Calculated properties

Crystal & Space group & System & Functional & Remark & ΔP$_{min}$, lowest principal value of the transition-state elastic dipole tensor less the orientational average of the ground-state one (P > 0 for expansion) [eV] & ΔP$_{2}$ (ΔP$_{1}$ ≤ ΔP$_{2}$ ≤ ΔP$_{3}$), principal values of the saddle-point elastic dipole minus the orientation-averaged ground-state dipole, positive = expansive [eV] & ΔP$_{max}$, largest principal elastic dipole of the transition state after subtracting the orientation-averaged ground-state dipole (positive for dilatation of the crystal) [eV] \\
\hline
β-Ga$_{2}$O$_{3}$ & #12 & $\mathrm{Cu_{i}}$ diffusion, path: the lowest for long-range travel along one line, charge +1 & PBEsol & not checked against measurements & -0.9 & -0.5 & 0.2 \\
sinoite (Si$_{2}$N$_{2}$O) & - & $\mathrm{P_{i}}$ diffusion, path: the lowest for long-range travel along one line, charge -1 & r²SCAN & not checked against measurements & -7.9 & -5.3 & 0.0 \\